Computed values

With MACE-MPA-0 (machine-learned potential), we obtain for CuFe2Co2Ni7 (P-4m2, no. 115) (applied [110]–[001] shear of +1.12%) an energy relative to the unstrained cell of 0.575 meV/atom and a shear stress of 1.471 GPa.
With PET-MAD-S 1.6 (machine-learned potential), we obtain for B5N4P (R3m, no. 160) (ε_biax = -3% in the (0001) plane) an energy relative to the unstrained cell of 27.12 meV/atom and a mean in-plane stress, positive in tension of -21.91 GPa.
With PET-MAD-S 1.6 (machine-learned potential), we obtain for W5GeSi2 (Ima2) (+2.4% biaxial strain in the (100) plane) an energy relative to the unstrained cell of 25.23 meV/atom and a mean in-plane stress, positive in tension of 11.34 GPa.
Calculations on B5N2P3 (Imm2) (+3% biaxial strain in the (010) plane, other dimensions held) with DFT-PBE yield an energy relative to the unstrained cell of 25.25 meV/atom and a mean in-plane stress, positive in tension of 14.14 GPa.
With SevenNet-0 (machine-learned potential), we obtain for hexagonal GdCu5 ([11-20] axis strained uniaxially by -1%) an energy relative to the unstrained cell of 0.436 meV/atom and a uniaxial stress, positive in tension of -0.928 GPa.
With DFT-r2SCAN, we obtain for rhombohedral antimony (ε_biax = -2.4% in the (0001) plane) an energy relative to the unstrained cell of 10.54 meV/atom and a mean in-plane stress, positive in tension of -1.994 GPa.
Calculations on rhombohedral BTO (ε_biax = +0.8% in the (10-10) plane) with CHGNet 0.3.0+D3(BJ) (machine-learned potential) yield an energy relative to the unstrained cell of 0.508 meV/atom and a mean in-plane stress, positive in tension of 0.657 GPa.
With PBEsol+D3(BJ)-ATM, we obtain for LiZrNbAg (Pmm2) (+1% biaxial strain in the (100) plane) (remark: doubtful) an energy relative to the unstrained cell of 2.207 meV/atom.
Calculations on Ru5Pt3 (Pmm2) (+1% uniaxial strain along [100]) with PET-OMAD-S (machine-learned potential) yield an energy relative to the unstrained cell of 1.608 meV/atom and a uniaxial stress, positive in tension of 3.625 GPa.
With DFT (LDA), we obtain for ordered Ta0.75Nb0.25C (R-3m, no. 166) (ε_biax = -1.5% in the (0001) plane) (remark: doubtful) an energy relative to the unstrained cell of 10.06 meV/atom.
With PET-OMAD-S (machine-learned potential), we obtain for Sb2AsPO10 (C2) (+1.5% uniaxial strain along [001], other dimensions held) an energy relative to the unstrained cell of 1.970 meV/atom and a uniaxial stress, positive in tension of 3.179 GPa.
Calculations on fluorite-type PtAl2 (Fm-3m) (+1% biaxial strain in the (001) plane) with MACE-MPA-0 (machine-learned potential) yield an energy relative to the unstrained cell of 1.326 meV/atom and a mean in-plane stress, positive in tension of 1.246 GPa.